Calculated properties

When tetragonal zirconium copper germanide ZrCuGe$_{2}$ (0 0 1) [P4/nmm] is calculated with r²SCAN, the surface energy is 1.48 J/m2.
We ran r²SCAN on cubic zinc beryllium telluride Zn$_{3}$BeTe$_{4}$ (3 1 0) [P$\bar{4}$3m] (remark: perhaps lowered by a distortion) and found that its surface energy is 0.48 J/m2.